Computed values

Crystal & Case & Method & Relative energy E_rel (reference: R3m structure) [meV atom⁻¹] \\
\hline
moissanite-6H (silicon carbide) & starting from the P63mc structure & GFN1-xTB (tight binding) & -2.80 \\